Calculated properties

gaseous HfCp2(NH2)2 by PBE0-D3(BJ) → shortest center-to-ligand Hf-C distance 2.510 Å, upper end of the range of central Hf to ligand C distances 2.536 Å, d(Hf-N), centre to ligand 2.066 Å, intrinsic atomic orbital charge on the central Hf 1.32 e, net Bader charge on the Hf center 2.33 e
splitting of Al(C2H5)2(CH3O)* into Al(C2H5)2* and CH3O* on the Al3Ta(110) surface with aluminum as the outermost layer by RPBE//rev-vdW-DF2 → activation energy from the adsorbed reactant 0.44 eV, Ea,app (from the gas-phase reactant) -0.40 eV
NH3* + Cl* → NH2* + HCl* over Mo(110) at an Cl precoverage of 5.3 per nm², surface cell area 1.12 nm² by optB88-vdW//rev-vdW-DF2 (remark: the same calculation in rev-vdW-DF2 missed its lab check on clean surfaces' barriers; an adsorbed state may be short-lived) → Ea,rev (from separately adsorbed products) 0.23 eV
HCHO on Mo/N-terminated β-Mo2N(001) by detailed balance with unit sticking on optB88-vdW//rev-vdW-DF2 (remark: the same calculation in rev-vdW-DF2 missed its lab check on binding energies) → log10 of the desorption rate constant in s⁻¹ at 200 °C -6.4, log10 of the desorption rate constant in s⁻¹ at 300 °C -2.2, log10 of the desorption rate constant in s⁻¹ at 400 °C 0.6
HfZrO4 (space group #7), Mn dopant on a Hf site, μ_tot(q = +1) = 2 μB, μ_tot(q = 0) = 3 μB by HSE06 hybrid DFT (remark: the spin is unsure; may be a broken-symmetry spin state; such energies were too low in their lab check) → photon energy of vertical emission on electron capture at charge +1, if radiative 3.59 eV
random zinc-blende GaAs0.25P0.75 alloy by r2SCAN meta-GGA → average net Bader charge of Ga 0.89 e, average net Bader charge of As -0.79 e, average net Bader charge of P -0.92 e
amorphous phase of In-Ga-Zn-O with 1:2:1 cation stoichiometry, O atom (bonded to 1 In, 2 Ga and 1 Zn; 3.22 Å from the defect) at an O vacancy (charge +2; the missing O was bonded to 1 Ga and 3 Zn; nearest metals Zn at 2.2 Å, Zn at 2.4 Å, Ga at 2.7 Å, Zn at 2.9 Å and In at 3.5 Å) by r2SCAN meta-GGA (remark: such values missed their lab check; a learned potential made the glass) → ¹⁷O quadrupolar coupling constant C_Q 1.53 MHz, asymmetry parameter η of the electric field gradient tensor 0.14
CaCu5-type YCu5 (space group #191) by r2SCAN meta-GGA (remark: not checked against measurements) → ballistic conductance per unit area across the (0001) plane 0.981 ×10¹⁵ S/m², ballistic conductance per unit area across the (10-10) plane 0.597 ×10¹⁵ S/m², ballistic conductance per unit area across the (11-20) plane 0.629 ×10¹⁵ S/m², ballistic conductance per unit area across the (10-11) plane 0.889 ×10¹⁵ S/m², orientation-averaged ballistic conductance per unit area 0.782 ×10¹⁵ S/m²
isolated Zn adatom on clean m-ZrO2(-111) by transition-state theory on PBEsol with r2SCAN+rVV10's prefactor (remark: the same calculation in r2SCAN+rVV10 missed its lab check on barriers) → rate constant k_hop(25 °C) per path, easiest direction 5e+09 s⁻¹, rate constant k_hop(100 °C) per path, easiest direction 2.6e+10 s⁻¹, rate constant k_hop(250 °C) per path, easiest direction 1.7e+11 s⁻¹, rate constant k_hop(400 °C) per path, easiest direction 4.9e+11 s⁻¹
gaseous TaF4(OSiMe3)⁻, doublet, anion of: tetrafluoro(trimethylsiloxo)tantalum by ωB97X-D3(BJ) → zero-point energy 3.353 eV
gas-phase reaction MoOCl2 → MoOCl + Cl by RPBE//PBE0-D3(BJ) → reaction enthalpy at 298 K 414.9 kJ mol⁻¹
isolated neutral Se–Pt diatomic system, energies in the center-of-mass system, collision at zero impact parameter, lowest state found by scalar-relativistic MP2 (remark: not checked against measurements) → distance of closest approach r0 at E = 300 eV 0.927 Å, distance of closest approach r0 at E = 1000 eV 0.686 Å, distance of closest approach r0 at E = 3000 eV 0.507 Å
the gas-phase dissociation TaCl(OMe) → TaCl + OCH3 by r2SCAN-D4//ωB97X-D3(BJ) (remark: not checked against measurements; a ground state's spin is unsure) → BDE at 0 K 5.56 eV
gaseous SnH(OMe)2⁺, singlet, cation of: hydridodimethoxotin by ωB97X-D3(BJ) → q_Hirshfeld(Sn) 1.03 e, q_Hirshfeld(terminal H on central Sn) 0.05 e, stockholder (Hirshfeld) charge per MeO ligand -0.03 e
isolated neutral Ne–Sr diatomic system, spin-polarized (unrestricted), lowest state found by scalar-relativistic CCSD(T) (remark: unlike r2SCAN's) → net unpaired electron count at an internuclear distance of 0.8 Å 0.00
a-SiO2 slab with 4.1 surface OH per nm², reaction [C2H3O2]* + MoF6 → F* + [C2H3O2]MoF5 at a full inhibitor layer of acetic acid (bound by AcOH + OH* → C2H3O2* + H2O; 3.4 per nm²), less one molecule per cell,, 1.45 nm² periodic slab, gas held at 10 Pa by transition-state theory on optB88-vdW//r2SCAN+rVV10 (remark: not checked against measurements; one patch of a glass that a learned potential made; the slab has a lower form; with estimated vibrations) → EA (Arrhenius) for volatile product desorption at 400 °C 1.09 eV, log10 of the desorption rate constant of the gaseous product in s⁻¹ at 400 °C 10.9
the reaction CH2CHCH* → C2H2* + CH2* on Ni-terminated δ-Ni2Si(100) (axes b < a < c) by rev-vdW-DF2 (remark: this method missed its lab check; the surface itself rearranges) → activation energy from the adsorbed reactant 1.18 eV
zinc-blende GaAs (space group F-43m), O on As's site, charge +1 by r2SCAN meta-GGA → O–Ga interatomic distance (3 closest Ga neighbours) 2.02 Å, radial force constant kr between O and each of its 3 nearest Ga neighbours 3.5 eV/Å², distance between O and its 4th closest Ga neighbour 3.40 Å, k_stretch(O–Ga) for the 4th nearest Ga -0.7 eV/Å²
H-decorated O vacancy near the interface of amorphous HfO2 on amorphous InGaZnO4, 2.4 Å from interface 1 on the amorphous InGaZnO4 side by HSE06 hybrid DFT (remark: one site in one model; includes a wider rearrangement of the stack; a lower structure may be missing; the passivant doesn't stay bonded at the defect; its depth differs with its charge; not checked against measurements) → binding energy of H relative to a free H atom (positive if bound), Fermi level at the VBM of amorphous InGaZnO4 5.80 eV, H binding energy with EF at midgap of a-InGaZnO4 (free-atom reference, positive = bound) 4.48 eV, binding energy with respect to atomic H (positive = exothermic binding) at EF = EC of amorphous InGaZnO4 3.17 eV
aqueous-phase [Ni(NO3)(H2O)5]+, octahedral, triplet, ligand bound by 1 O; ligand, in any protonation state: nitrate by B3LYP-D4/C-PCM with no outer waters → Ni–O bond distance to the ligand 2.087 Å, d(Ni–OH2) 2.085 Å
monoclinic HfO2 (space group #14), Fe dopant on a Hf site, μ_tot(q = 0) = 4 μB, μ_tot(q = -1) = 5 μB by HSE06 hybrid DFT (remark: the spin is unsure; from an extrapolated curve; such values missed their lab check) → energy released on relaxing charge state 0 from the equilibrium geometry of charge state -1 to its own 0.91 eV, HR factor, q = 0, starting at the q = -1 geometry 24
gas-phase reaction Ni(CH2CHCH2)2 → Ni + CH2CHCH2CH2CHCH2 by transition-state theory on CCSD(T)//PBE0-D3(BJ) with Lindemann falloff (remark: the same calculation in ωB97M-V missed its lab check on main-group rates; the saddle lies below the separated products; a large T1 diagnostic; a ground state's spin is unsure; the products need a change of spin) → log k upper limit (base 10, k in s⁻¹) at 300 °C and 100 Pa N2 -12.1
m-phase ZrO2(010) film between TiN(001) contacts with 5.5 added oxygen atoms per square nanometer, Ti atom (bonded to 1 O at 1.98 Å and 5 N at 2.09 to 2.14 Å; 2.2 Å from the defect's centre; in the electrode's outer plane) at an O vacancy (2.0 Å into the monoclinic ZrO2(010) from the electrode's outer plane) in a stack by r2SCAN meta-GGA (remark: one small model of the interface; includes a wider rearrangement of the stack; atoms move off their sites; the defect has rebonded away from its first site) → titanium net charge from Bader partitioning of the ground-state density 2.05 e
amorphous InGaZnO4 of low density (4.75 g/cm³), O atom (bonded to 3 In and 1 Zn; 3.46 Å from the defect) at an O vacancy (charge 0; the missing O was bonded to 2 In and 1 Zn; nearest metals In at 1.8 Å, Zn at 2.2 Å, In at 2.5 Å, Ga at 3.3 Å and In at 3.6 Å) by LAK on r2SCAN geometries (remark: such values missed their lab check; a learned potential made the glass; includes a lasting rearrangement of the glass) → ¹⁷O quadrupolar coupling constant C_Q 3.14 MHz
Al(CH3)Cl* → AlCl* + CH3* on Al/Sc-terminated Al3Sc(111) by harmonic transition-state theory on optB88-vdW//rev-vdW-DF2 (remark: the same calculation in rev-vdW-DF2 missed its lab check on barriers) → lg(k_fwd/s⁻¹) at 200 °C -0.1, lg(k_fwd/s⁻¹) at 300 °C 2.0, lg(k_fwd/s⁻¹) at 400 °C 3.5, common logarithm of the rate constant of the back reaction in s⁻¹ per site, at 300 °C and unit coverages 6.1
gas-phase dissociation NiCl2(cod) → NiCl(cod) + Cl, cod: 1,5-cyclooctadiene by ωB97M-V//ωB97X-D3(BJ) (remark: not checked against measurements; the double hybrid and the other functionals disagree) → BDE at 0 K 2.75 eV
electron-induced loss of a singly charged bromine cation from gas-phase POBr3 leaving neutral POBr2 and 2 free electrons by PBE0-D3(BJ)//ωB97X-D3(BJ) (remark: not checked against measurements) → minimum energy thermochemically required for the reaction at 0 K 14.55 eV
oxygen vacancy (V_O) in amorphous indium zinc oxide with In:Zn = 1:1, structure 2, 162 atoms per cell by HISS + transition-state theory with r2SCAN prefactors (remark: a learned potential made the glass; not checked against measurements; the highest saddle's energy is only estimated) → activation energy for defect diffusion (charge +2, 100–400 °C) 1.42 eV, log10 of the Arrhenius prefactor of the diffusivity in cm²/s for charge +2 between 100 and 400 °C -2.6
the reaction NiCp2* → Ni(Cp)* + (Cp)* on Si-terminated NiSi2(111) by harmonic transition-state theory on rev-vdW-DF2 (remark: this method missed its lab check on barriers; DFT didn't follow the whole path) → lg(k_fwd/s⁻¹) at 200 °C 6.7, lg(k_fwd/s⁻¹) at 300 °C 7.9, lg(k_fwd/s⁻¹) at 400 °C 8.7, common logarithm of the rate constant of the back reaction in s⁻¹ per site, at 300 °C and unit coverages -9.3, log10 of the reactive sticking probability at 300 °C -0.7
gaseous Ti(OMe)4⁻, doublet, anion of: tetramethoxotitanium by ωB97X-D3(BJ) → shortest centre–ligand Ti–O bond distance 1.911 Å, max. central atom-ligand distance d(Ti-O) 1.922 Å, smallest O–Ti–O bond angle 105 deg, maximum O–Ti–O valence angle 118 deg
clean tungsten (110) surface, reaction MoO2Cl2 → MoOCl2* + O* at a full inhibitor layer of pyridine (bound by pyridine → C5H4N* + ½ H2; 4.7 per nm²), 1.48 nm² supercell by r2SCAN+rVV10 (remark: not checked against measurements; the inhibitors move aside, over an unknown barrier; the top may be a constrained point on the way into the layer) → transition-state energy relative to the separated reactants -0.76 eV, inhibitor-induced shift in transition-state energy (inhibited minus uninhibited surface, each at its best site) 4.27 eV
the reaction SiI2N(CH3)2* → SiIN(CH3)2* + I* on Si-terminated hexagonal MoSi2(10-11) by harmonic transition-state theory on rev-vdW-DF2 (remark: this method missed its lab check on barriers; the surface itself rearranges) → common logarithm of the rate constant of the back reaction in s⁻¹ per site, at 300 °C and unit coverages 4.3